{"formula": "1L WSi2N4 in contact with Fe(110)", "xc": "r²SCAN+rVV10", "work of separation without relaxation [J/m2]": 0.443, "vertical separation dz at the interface [angstrom]": 3.178, "work function Φ of the contact [eV]": 4.802, "shift of the vacuum level caused by the 2D overlayer [eV]": -1.010}
{"formula": "GeO2(0001) (quartz type) with a Re(0001) overlayer", "xc": "r²SCAN+rVV10", "film–substrate separation [angstrom]": 2.11}